Simulation summary

Formula, Symmetry, System, Theory, Electron work function [eV]
Nb4AuSiC2, "P-6m2, no. 187", "(11-20) facet, 6.3 Å thick", DFT-r2SCAN, 3.7